First-principles data

| Compound | Space group | Case | Functional | Result |
|---|---|---|---|---|
| CaSn2O3 (calcium tin oxide) | No. 54 | - | DD-r2SCANH with spin-orbit coupling | theoretical band-gap energy 3.44 eV |
| Lu3MgCo2 intermetallic | No. 123 | - | r2SCAN | modulus of elasticity in shear 45 GPa; Young's modulus E 111 GPa |
| NiZnAl4 | I4/mcm | (001) surface, no spin | r2SCAN | workfunction 4.29 eV |
| NiPdSi2 (nickel palladium silicide) | No. 31 | - | r2SCAN | net magnetization 0.00 μB per atom |
| Fe2VSe3 (iron vanadium selenide) | No. 14 | - | HSE06 | theoretical band-gap energy 1.15 eV |
| BaAlH5 (barium aluminum hydride) | No. 33 | - | G0W0 from r2SCAN | theoretical G₀W₀ gap 4.72 eV |
| Zn4TeSe3 | No. 121 | - | HSE06 with spin-orbit coupling | minimum direct gap minus fundamental gap from HSE06 with spin-orbit coupling 0.00 eV; E_g(HSE06) − E_g(HSE06+SOC) 0.20 eV |
| BaZnGeSe4 | No. 40 | - | r2SCAN | volume 29.4 Å³/atom |